DFT results

We ran PBEsol on Y₅PtSe₄(100) (space group No. 139) (4.0 Å slab) and found that its computed band gap E_g is 0.00 eV.
We ran HISS on Mg₄GaSn(101) (space group No. 123) (11.4 Å slab) and found that its computed band gap E_g is 0.00 eV.
When RbAuS2 (space group P4/mbm) is calculated with HSE12s, the computed band gap E_g is 2.27 eV.
We ran LDA on a two-dimensional crystal of arsenic triselenide (As₂Se₃) (space group No. 164) (3-layer-thick film) and found that its computed band gap E_g is 0.43 eV. Experiment gives bulk As2Se3 (amorphous) an optical gap of 1.76 eV (Tauc plot).